First-principles data

At the r2SCAN + spin-orbit coupling level, electrons in ScAlB$_2$O$_6$ (R$\bar{3}$) shows a maximum PF/τ at 300 K of 20 ×10¹⁰ W/(m K² s), a maximum PF/τ at 600 K of 27 ×10¹⁰ W/(m K² s) and a maximum PF/τ at 900 K of 26 ×10¹⁰ W/(m K² s). At the r2SCAN + spin-orbit coupling level, electrons in ZnIn2SeS3 (P2/m) shows a maximum PF/τ at 300 K of 7.6 ×10¹⁰ W/(m K² s), a maximum PF/τ at 600 K of 23 ×10¹⁰ W/(m K² s) and a maximum PF/τ at 900 K of 40 ×10¹⁰ W/(m K² s). According to HSE06 + spin-orbit coupling, holes in palmierite-type Ba$_3$P$_2$O$_8$ has a maximum PF/τ at 300 K of 13 ×10¹⁰ W/(m K² s), a maximum PF/τ at 600 K of 21 ×10¹⁰ W/(m K² s) and a maximum PF/τ at 900 K of 21 ×10¹⁰ W/(m K² s). According to HSE06 + spin-orbit coupling, holes in BaLaAgSeS2 (Cmcm) has a maximum PF/τ at 300 K of 6.7 ×10¹⁰ W/(m K² s), a maximum PF/τ at 600 K of 17 ×10¹⁰ W/(m K² s) and a maximum PF/τ at 900 K of 26 ×10¹⁰ W/(m K² s). According to r2SCAN + spin-orbit coupling, holes in Sn$_2$Cd$_2$SbAs$_3$ (C2) (remark: The undoped crystal's own electrons and holes change the coefficient by 10 μV/K or more up to 10¹⁹ per cm³ at 300 K, up to 10¹⁹ at 600 K and up to 10²⁰ at 900 K, and the second set's often at heavier doping and lower temperature too. Those values, of which some even have their sign reversed, hang on the gap, and on giving electrons and holes the same relaxation time. r2SCAN usually makes a gap too narrow. HSE06 gives these bands a gap of 0.11 eV) has a max. power factor/τ (Seebeck magnitude ≥ 100 μV/K, T = 300 K) of 4.9 ×10¹⁰ W/(m K² s) and a max. power factor/τ (Seebeck magnitude ≥ 100 μV/K, T = 600 K) of 21 ×10¹⁰ W/(m K² s). According to HSE06 + spin-orbit coupling, electrons in ZrRb$_2$F$_6$ (P$\bar{3}$m1) (remark: The electrons are so heavy that they may hop rather than move in bands, which the calculation assumes) has a maximum PF/τ at 300 K of 7.7 ×10¹⁰ W/(m K² s), a maximum PF/τ at 600 K of 10 ×10¹⁰ W/(m K² s) and a maximum PF/τ at 900 K of 8.9 ×10¹⁰ W/(m K² s). At the r2SCAN + spin-orbit coupling level, holes in Sn$_4$TeSe$_2$S (P2/m) (remark: The undoped crystal's own electrons and holes change the coefficient by 10 μV/K or more up to 10¹⁹ per cm³ at 300 K, up to 10²⁰ at 600 K and up to 10²⁰ at 900 K, and the second set's often at heavier doping and lower temperature too. Those values, of which some even have their sign reversed, hang on the overlap, and on giving electrons and holes the same relaxation time. r2SCAN can close a real gap. HSE06 gives these bands no gap) shows a maximum PF/τ at 300 K of 32 ×10¹⁰ W/(m K² s), a maximum PF/τ at 600 K of 87 ×10¹⁰ W/(m K² s) and a maximum PF/τ at 900 K of 130 ×10¹⁰ W/(m K² s). At the HSE06 + spin-orbit coupling level, holes in P$_2$O$_5$ (Fdd2) (remark: The holes are so heavy that they may hop rather than move in bands, which the calculation assumes) shows a maximum PF/τ at 300 K of 9.1 ×10¹⁰ W/(m K² s), a maximum PF/τ at 600 K of 11 ×10¹⁰ W/(m K² s) and a maximum PF/τ at 900 K of 11 ×10¹⁰ W/(m K² s). According to r2SCAN + spin-orbit coupling, electrons in LiN$_3$ (C2/m) has a max. power factor/τ (Seebeck magnitude ≥ 100 μV/K, T = 300 K) of 14 ×10¹⁰ W/(m K² s). According to r2SCAN + spin-orbit coupling, holes in AlMnSi (Pnma) (remark: The undoped crystal's own electrons and holes change the coefficient by 10 μV/K or more up to 10¹⁸ per cm³ at 600 K and up to 10¹⁹ at 900 K, and the second set's often at heavier doping and lower temperature too. Those values, of which some even have their sign reversed, hang on the gap, and on giving electrons and holes the same relaxation time) has a maximum PF/τ at 300 K of 14 ×10¹⁰ W/(m K² s), a maximum PF/τ at 600 K of 27 ×10¹⁰ W/(m K² s) and a maximum PF/τ at 900 K of 47 ×10¹⁰ W/(m K² s). According to HSE06 + spin-orbit coupling, holes in KZnAs (P63/mmc) has a maximum PF/τ at 300 K of 8.1 ×10¹⁰ W/(m K² s), a maximum PF/τ at 600 K of 27 ×10¹⁰ W/(m K² s) and a maximum PF/τ at 900 K of 50 ×10¹⁰ W/(m K² s). At the hybrid DFT (HSE06) level, electrons in AgTmSi (P$\bar{6}$2m) shows a maximum PF/τ at 300 K of 2.5 ×10¹⁰ W/(m K² s), a maximum PF/τ at 600 K of 6.5 ×10¹⁰ W/(m K² s) and a maximum PF/τ at 900 K of 10 ×10¹⁰ W/(m K² s).